Simulation summary

substitutional Al_Zr defect at the (100) 180° domain wall of Pca2_1 ZrO2, with the tetragonal pattern reversed and the polar layers in register, charge -1, defect at (0, 0, 0) of the non-polar parent's cell, one defect per 51 Å² of wall
functional: r2SCAN+rVV10
remark: not checked against measurements; the wall slides freely from some places; the wall is held partway through a step, so it depends on the defects' spacing; uncorrected for its images' field, which can attract the wall
energy of attraction between the defect and the domain wall (negative if they repel): 0.249 eV

La_Hf–V_O pair at the 180° domain wall lying in the (010) plane of the polar o-phase (Pca2₁) of HfO2, with the tetragonal pattern reversed and the polar layers in register, which is locally Pbca, charge +1, defect at (0, 0, 0) and (0.25, -0.25, 0.25) of the non-polar parent's cell, 3-fold O site, one defect per 53 Å² of wall
functional: HSE06 on r2SCAN+rVV10 geometries
remark: not checked against measurements; the defect's form is only metastable; uncorrected for its images' field, which can attract the wall
energy of attraction between the defect and the domain wall (negative if they repel): 0.063 eV
magnitude of the defect energy difference between the two domains: 0.002 eV

substitutional Sr_Zr defect at the (010) 180° domain wall of Pca2_1 ZrO2, with the tetragonal pattern kept and the polar layers in register, charge -2, defect at (0, 0, 0) of the non-polar parent's cell, one defect per 54 Å² of wall
functional: HSE06 on r2SCAN+rVV10 geometries
remark: not checked against measurements; the periodic cell distorts the wall's potential step; the wall slides freely from some places; uncorrected for its images' field, which can attract the wall
energy of attraction between the defect and the domain wall (negative if they repel): 0.204 eV

(Sc_Ga)₂ complex at the 180° domain wall lying in the (10-10) plane of wurtzite GaN, the zigzag inversion boundary IDB*, charge 0, defect at (0.333, 0.667, 0) and (-0.333, 0.333, -0.5) of the non-polar parent's cell, one defect per 99 Å² of wall
functional: r2SCAN+rVV10
remark: not checked against measurements
energy of attraction between the defect and the domain wall (negative if they repel): 0.237 eV
magnitude of the defect energy difference between the two domains: 0.000 eV

Hf-site Ce at the (011) head-to-tail 90° domain boundary in ferroelectric Pca21 HfO2, a twin that exchanges b and c, by the operation (a,c,b), charge 0, defect at (0, 0, 0) of the non-polar parent's cell, one defect per 74 Å² of wall
functional: r2SCAN+rVV10
remark: not checked against measurements; the wall slides freely from some places
energy of attraction between the defect and the domain wall (negative if they repel): 0.092 eV

substitutional Hf_Zr defect at the (010) 180° domain wall of Pca2_1 ZrO2, with the tetragonal pattern kept and the polar layers in register, charge 0, defect at (0, 0, 0) of the non-polar parent's cell, one defect per 54 Å² of wall
functional: r2SCAN on r2SCAN+rVV10 geometries
remark: not checked against measurements
energy of attraction between the defect and the domain wall (negative if they repel): 0.001 eV
magnitude of the defect energy difference between the two domains: 0.001 eV

Hf in place of Al at the 180° domain wall on (10-10) in wurtzite AlN, the zigzag inversion boundary IDB*, at +4% biaxial strain across the polar axis, charge +1, one defect per 94 Å² of wall
functional: r2SCAN on r2SCAN+rVV10 geometries
remark: not checked against measurements; uncorrected for its images' field, which can attract the wall
energy of attraction between the defect and the domain wall (negative if they repel): 0.109 eV
magnitude of the defect energy difference between the two domains: 0.000 eV

Zn in place of Al at the 180° domain wall on (11-20) in wurtzite AlN, the armchair inversion boundary, charge -1, one defect per 107 Å² of wall
functional: r2SCAN on r2SCAN+rVV10 geometries
remark: not checked against measurements; uncorrected for its images' field, which can attract the wall
energy of attraction between the defect and the domain wall (negative if they repel): 0.016 eV
magnitude of the defect energy difference between the two domains: 0.000 eV

(Si_Al, C_N) defect pair at the 180° domain wall parallel to (10-10) in hexagonal wurtzite AlN, the zigzag inversion boundary IDB*, charge 0, defect at (0.333, 0.667, 0) and (-0.333, 0.333, 0) of the non-polar parent's cell, one defect per 93 Å² of wall
functional: PBEsol on r2SCAN+rVV10 geometries
remark: not checked against measurements
energy of attraction between the defect and the domain wall (negative if they repel): 0.055 eV
magnitude of the defect energy difference between the two domains: 0.000 eV

O-site N at the (011) head-to-tail 90° domain boundary in ferroelectric Pca21 HfO2, a twin that exchanges b and c, by the operation (a,c,b), charge -1, defect at (0.25, 0.75, 0.25) of the non-polar parent's cell, O site 3-fold in one domain and 4-fold in the other, one defect per 74 Å² of wall
functional: LDA on r2SCAN+rVV10 geometries
remark: not checked against measurements; the periodic cell distorts the wall's potential step; the wall slides freely from some places; a deeper place may be missing; uncorrected for its images' field, which can attract the wall
energy of attraction between the defect and the domain wall (negative if they repel): 0.062 eV

Hf-site Zr at the (011) head-to-tail 90° domain boundary in ferroelectric Pca21 Hf0.5Zr0.5O2, a twin that exchanges b and c, by the operation (a,c,b), cations ordered in planes that alternate along a, charge 0, defect at (0, 0, 0) of the non-polar parent's cell, one defect per 75 Å² of wall
functional: HSE06 on r2SCAN+rVV10 geometries
remark: not checked against measurements
energy of attraction between the defect and the domain wall (negative if they repel): 0.003 eV
magnitude of the defect energy difference between the two domains: 0.001 eV

substitutional Lu on the Ga site at the 180° domain wall lying in the (21-30) plane of wurtzite GaN, an IDB* with a kink every 2½ cells, whose step moves those kinks, charge 0, one defect per 87 Å² of wall
functional: HSE06 on r2SCAN+rVV10 geometries
remark: not checked against measurements
energy of attraction between the defect and the domain wall (negative if they repel): 0.100 eV
magnitude of the defect energy difference between the two domains: 0.000 eV